Formula, Space group, Functional, Surface energy γ [J/m2]
BaLuYSn2Se (001), "I-4m2, no. 119", r2SCAN+rVV10, 0.43
Cs3Zn3BiP2 (110), "Cmcm, no. 63", r2SCAN, 0.29
Gd8AuGa7O24 (1-10), "P-1, no. 2", r2SCAN, 1.26
Fe3Pd8 (20-5), "C2/m, no. 12", r2SCAN, 1.80